Within DFT-PBEsol, In2Ga2AlP5 (I-4m2, tetragonal) (remark: without LO-TO splitting) is found to have a highest-frequency Γ mode without LO–TO splitting of 431 1/cm.
Within EAM (force field), Ta5Fe (P4/mmm, tetragonal) (+2.4% isotropic strain within the (100) plane) (remark: without LO-TO splitting) is found to have a highest-frequency Γ mode without LO–TO splitting of 201 1/cm.
wurtz-stannite AgCd2GaS4 was studied in DFT-PBEsol (remark: without LO-TO splitting), where its highest-frequency Γ mode without LO–TO splitting equals 346 1/cm.
Within DFT-PBEsol, CsIF6 (R-3) (+2% biaxial strain in the (10-10) plane, other dimensions held) (remark: without LO-TO splitting) is found to have a highest-frequency Γ mode without LO–TO splitting of 556 1/cm.
Within DFT-PBEsol, Zr3AgZn2 (P4mm, tetragonal) (remark: without LO-TO splitting) is found to have a highest-frequency Γ mode without LO–TO splitting of 197 1/cm.
Within DFT-PBEsol, GaAl6P4As3 (R3m, rhombohedral) (+2% isotropic strain within the (11-20) plane) (remark: without LO-TO splitting) is found to have a highest-frequency Γ mode without LO–TO splitting of 444 1/cm.
GaAl2Sb3 (Cmc21, orthorhombic) was studied in DFT-PBEsol (remark: without LO-TO splitting), where its highest-frequency Γ mode without LO–TO splitting equals 319 1/cm.
Ag4SrAs2 (R-3m, rhombohedral) was studied in DFT-PBEsol (remark: without LO-TO splitting), where its highest-frequency Γ mode without LO–TO splitting equals 159 1/cm.